Formula, Case, Functional, Remark, Average energy of the lowest Sc d-like level in the conduction band referenced to the VBM [eV], "Minimum energy of the lowest Sc d level in the CB, measured from the valence band maximum [eV]", "top of the lowest Sc d-state band in the conduction band, VBM-referenced [eV]", Occupancy of the lowest Sc d level in the conduction band [%], Fraction on Sc of the lowest Sc d level in the conduction band [%]
scandium-doped InSb (F-43m) with a dopant concentration of 4.5×10²⁰ atoms/cm³ (3.12% of the indium replaced), "neutral dopants in a periodic supercell, lattice constants fixed at the undoped r2SCAN+rVV10 values, without SOC", HSE06 on r2SCAN geometries, not checked against measurements, 1.70, 1.70, 1.70, 0.0, 47